DFT results

r2SCAN+U predicts that Mn$_{2}$O$_{3}$ in C2/c has a magnetic moment per atom of 1.60 μ_B/atom.
r2SCAN gives AgAsLi$_{2}$Se$_{4}$ in I-42m a magnetic moment per atom of 0.00 μ_B/atom.
r2SCAN+rVV10 gives O$_{7}$P$_{2}$V in Fdd2 a magnetic moment per atom of 0.00 μ_B/atom.
r2SCAN predicts that BeScSi$_{2}$Ti in P4/mbm has a magnetic moment per atom of 0.00 μ_B/atom.
r2SCAN+U gives FeLi$_{3}$MoO$_{5}$ in P2$_{1}$ a magnetic moment per atom of 0.00 μ_B/atom.
HSE06 predicts that CsF$_{7}$Lu$_{2}$ in Cmmm has a magnetic moment per atom of 0.00 μ_B/atom.
r2SCAN gives Ta$_{2}$W in I4/mmm a magnetic moment per atom of 0.00 μ_B/atom.
r2SCAN+U predicts that Cs$_{2}$F$_{6}$MgMn in R-3m (remark: the magnetic order is undecided) has a magnetic moment per atom of 0.00 μ_B/atom.
r2SCAN+rVV10 gives B$_{3}$Na$_{2}$ in I4/mmm a magnetic moment per atom of 0.00 μ_B/atom.
PBE predicts that O$_{12}$S$_{3}$Sc$_{2}$ in R32 has a magnetic moment per atom of 0.00 μ_B/atom.
r2SCAN+rVV10 gives As$_{2}$FO$_{10}$Ta$_{3}$ in R3 a magnetic moment per atom of 0.00 μ_B/atom.
r2SCAN+rVV10 gives Cl$_{4}$HgLiRb in I-4 a magnetic moment per atom of 0.00 μ_B/atom.
PBE predicts that Ge$_{2}$Sr in P6/mmm has a magnetic moment per atom of 0.00 μ_B/atom.
r2SCAN+rVV10 gives Cr$_{3}$CsTe$_{3}$ in P6$_{3}$/m a magnetic moment per atom of 0.00 μ_B/atom.
r2SCAN+U predicts that KLiNi$_{2}$O$_{4}$ in C2/m has a magnetic moment per atom of 0.00 μ_B/atom.
r2SCAN gives P2-type CoNaO$_{2}$ a magnetic moment per atom of 0.00 μ_B/atom.